crystal  system  method  density of states within about 0.2 eV of the Fermi level [states/eV per atom]
ZrTaSi  (001) thin film, about 7 Å thick, orientation given in the ordered crystal's axes, with niobium in place of the outermost zirconium  hybrid DFT (HSE06)  0.298